| compound | symmetry | case | theory | remark | highest Γ-point phonon frequency [cm-1] |
|---|---|---|---|---|---|
| BaWAs3 | C2/m | - | PBEsol | without LO-TO splitting | 283 |
| Ga₅PAsSb₃ | No. 160 | +1.6% equibiaxial strain in (101̄0) | PET-OMAD-S (machine-learned potential) | without LO-TO splitting | 328 |